Crystal & Symmetry & Theory & Formation energy from the elements [eV/atom] \\
\hline
rhombohedral InAlCdO4 & R3m, rhombohedral & SevenNet-l3i5 (machine-learned potential) & -1.9 \\
orthorhombic Sr3MnTaO7 & Aea2, orthorhombic & PBE+U & -3.1 \\
Cr2CoAl & F-43m & MACE-MPA-0 (machine-learned potential) & -0.1 \\
rhombohedral TiRuO3 & R-3, rhombohedral & PBE & -1.8 \\